[PBEsol+DMFT] Mn2Ir4GaAl (P4/mmm): largest lasting moment of a d shell in the paramagnet = 3.726 μB, largest instantaneous moment of a d shell = 3.866 μB
[PBEsol+DMFT] PdNiCu3 (C2/c), on the lattice of PdAuCu3: largest lasting moment of a d shell in the paramagnet = 0.561 μB, largest instantaneous moment of a d shell = 1.014 μB, mass enhancement of the quasiparticles = 2.236
[PBEsol+DMFT] Mn3Pt (Pm-3n) (remark: not the ground state): largest lasting moment of a d shell in the paramagnet = 1.985 μB, largest instantaneous moment of a d shell = 2.712 μB, mass enhancement of the quasiparticles = 4.326
[PBEsol+DMFT] Mn₄Pt₃ (R3, No. 146) (remark: not the ground state): largest lasting moment of a d shell in the paramagnet = 3.683 μB, largest instantaneous moment of a d shell = 3.824 μB
[PBEsol+DMFT] Heusler NbCo2Al (Fm-3m): largest lasting moment of a d shell in the paramagnet = 0.546 μB, largest instantaneous moment of a d shell = 1.706 μB, mass enhancement of the quasiparticles = 2.011
[PBEsol+DMFT] NiPt₅Fe₄ (P4/mmm, No. 123), at 1.5 GPa: largest lasting moment of a d shell in the paramagnet = 2.648 μB, largest instantaneous moment of a d shell = 2.860 μB
[PBEsol+DMFT] MnCo3Fe2Ni2 (P-4m2) (remark: not the ground state): largest lasting moment of a d shell in the paramagnet = 2.428 μB, largest instantaneous moment of a d shell = 2.968 μB
[PBEsol+DMFT] Heusler Co₂MnSi (Fm3̄m, No. 225), +2.4% biaxial strain in the (001) plane: largest lasting moment of a d shell in the paramagnet = 3.289 μB, largest instantaneous moment of a d shell = 3.492 μB
[PBEsol+DMFT] Fe2Pt7 (Fmmm): largest lasting moment of a d shell in the paramagnet = 2.817 μB, largest instantaneous moment of a d shell = 2.984 μB
[PBEsol+DMFT] MoHf₂Se₃Te₃ (P3m1, No. 156): largest lasting moment of a d shell in the paramagnet = 0.544 μB, largest instantaneous moment of a d shell = 1.985 μB, mass enhancement of the quasiparticles = 1.207
[PBEsol+DMFT] TlMoOF₂ (Imma, No. 74), C2/m order: largest lasting moment of a d shell in the paramagnet = 0.890 μB, largest instantaneous moment of a d shell = 1.889 μB, mass enhancement of the quasiparticles = 2.106
[PBEsol+DMFT] NiAs-type NbS (P63/mmc), at 5 GPa: largest lasting moment of a d shell in the paramagnet = 0.125 μB, largest instantaneous moment of a d shell = 1.689 μB, mass enhancement of the quasiparticles = 1.117
[PBEsol+DMFT] Al₄CoIr₅ (P4/mmm, No. 123), +0.5% biaxial strain in the (001) plane: largest lasting moment of a d shell in the paramagnet = 1.821 μB, largest instantaneous moment of a d shell = 2.008 μB
[PBEsol+DMFT] Sn₂In₃Ni₄Sb (P3m1, No. 156), -3.6% biaxial strain in the (0001) plane: largest lasting moment of a d shell in the paramagnet = 0.036 μB, largest instantaneous moment of a d shell = 0.958 μB, mass enhancement of the quasiparticles = 1.156
[PBEsol+DMFT] MoW₅N₆ (P3m1, No. 156), -2% biaxial strain in the (0001) plane: largest lasting moment of a d shell in the paramagnet = 0.142 μB, largest instantaneous moment of a d shell = 1.744 μB, mass enhancement of the quasiparticles = 1.022
[PBEsol+DMFT] MnGeF₆ (P1̄, No. 2): largest lasting moment of a d shell in the paramagnet = 4.913 μB, largest instantaneous moment of a d shell = 4.922 μB
[PBEsol+DMFT] A-site-ordered perovskite Sn₄Cu₃SrO₁₂: largest lasting moment of a d shell in the paramagnet = 0.860 μB, largest instantaneous moment of a d shell = 0.942 μB
[PBEsol+DMFT] NiHfGe (P4/nmm, No. 129): largest lasting moment of a d shell in the paramagnet = 0.093 μB, largest instantaneous moment of a d shell = 0.999 μB, mass enhancement of the quasiparticles = 1.246
[PBEsol+DMFT] Co3Pd2 (P4/mmm), on the lattice of Co3Ni2: largest lasting moment of a d shell in the paramagnet = 1.177 μB, largest instantaneous moment of a d shell = 1.712 μB, mass enhancement of the quasiparticles = 2.485
[PBEsol+DMFT] RuI₃ (R3̄, No. 148): largest lasting moment of a d shell in the paramagnet = 0.571 μB, largest instantaneous moment of a d shell = 1.468 μB, mass enhancement of the quasiparticles = 1.585
[PBEsol+DMFT] CrFe2Cu (I4/mmm): largest lasting moment of a d shell in the paramagnet = 1.116 μB, largest instantaneous moment of a d shell = 2.128 μB, mass enhancement of the quasiparticles = 2.502
[PBEsol+DMFT] PtTiGe (P2₁/m, No. 11), on the lattice of VPtGe: largest lasting moment of a d shell in the paramagnet = 0.204 μB, largest instantaneous moment of a d shell = 1.642 μB, mass enhancement of the quasiparticles = 1.182
[PBEsol+DMFT] LiAuPd₆ (P4/mmm, No. 123): largest lasting moment of a d shell in the paramagnet = 0.121 μB, largest instantaneous moment of a d shell = 0.692 μB, mass enhancement of the quasiparticles = 1.181
[PBEsol+DMFT] Al₂Ni₃Cr (Cmmm, No. 65): largest lasting moment of a d shell in the paramagnet = 3.463 μB, largest instantaneous moment of a d shell = 3.712 μB